Calculated properties

| crystal | space group | system | functional | remark | result | experiment |
|---|---|---|---|---|---|---|
| Cd3HgTe4 | P3m1 | - | PBEsol+D3(BJ) | - | computed gap between filled and empty levels 0.120 eV | - |
| Ta8Co3Ni | No. 89 | - | PET-OMat-S (machine-learned potential) | - | energy of formation -0.2 eV per atom | - |
| Li2GeO3 | Cmc21 | (100) surface, 9.7 Å film | PBE | - | electron affinity 2.6 eV | - |
| C15 CaAl2 | No. 227 | substitutional Si impurity at the Al site (SiAl), 1-in-16 replacement | PBEsol | - | substitution energy -0.1 eV | - |
| (010)-oriented orthorhombic InS surface | - | film thickness 10.7 Å | LDA | doubtful: it includes the strain energy of another functional's geometry | surface energy 0.9 J/m² | - |
| (001)-oriented NaCl-type CrTe surface | - | film thickness 14.3 Å | BLYP | doubtful: it includes the strain energy of another functional's geometry | surface energy 0.1 J/m² | - |
| SnGeSe2 | No. 26 | - | HSE06@PBE | - | computed smallest direct gap 1.432 eV | - |
| KNaBiNbO6 | No. 216 | - | PBEsol | doubtful: the cell and its end members may not have kept one structure | energy of mixing from K2BiNbO6 and Na2BiNbO6 in the Fm-3m structure 1.486 meV/atom | - |
| MoCo2B4 | - | (001)-oriented slab, thickness of about 12 Å, with substitution of the outermost Co by Fe | PBEsol | - | work function 4.7 eV | - |
| InGaSb2 | P3m1 | (11-20) surface, 6.7 Å film | PBEsol | - | mean distance to the nearest neighbour 2.687 Å; distance between the film's outermost nuclei 5.110 Å; shortest distance between two atoms 2.622 Å | - |
| InAlN2 | No. 8 | neutral In vacancy defect (VIn) (site 1 of 3), 36-atom host supercell | PBEsol | - | mean outward shift of the defect site's first shell of neighbours 0.120 Å; largest shift of a host atom 0.231 Å | - |
| Ti2ReB2 | No. 127 | substitutional Cr impurity at the Re site (CrRe), 1-in-6 replacement | r²SCAN+rVV10 | - | density of states within about 0.4 eV of the Fermi level 0.308 states/eV per atom | - |
| (11-20)-oriented Al2O3 surface | No. 148 | film thickness 4.8 Å | LDA | - | electron affinity 4.0 eV | Al2O3 (phase not stated): electron affinity = 1.92 eV |
| rock-salt ZrN | Fm-3m | (110) surface, 11.4 Å film | WC | doubtful: it includes the strain energy of another functional's geometry | surface energy 2.8 J/m² | - |
| Ga4AlAs5 | R3m | (11-20) surface, 6.1 Å film | r2SCAN | - | ionization potential 5.3 eV | - |
| (11-20)-oriented α-GeTe surface | - | film thickness 6.2 Å | PBEsol | - | ionization potential 4.8 eV | - |